Simulation summary

SrLiAs (P4/nmm, #129) by HISS+SOC (remark: doubtful) → hole conductivity effective mass (directional harmonic mean) 0.333 m₀
zinc silicon nitride (R3m, #160) by LDA → hole conductivity effective mass (directional harmonic mean) 0.668 m₀
Fr2AsCl5 (I4mm) by TASK (remark: doubtful) → hole conductivity effective mass (directional harmonic mean) 3.799 m₀
OsNbSb (F-43m, #216) by r²SCAN → hole conductivity effective mass (directional harmonic mean) 0.521 m₀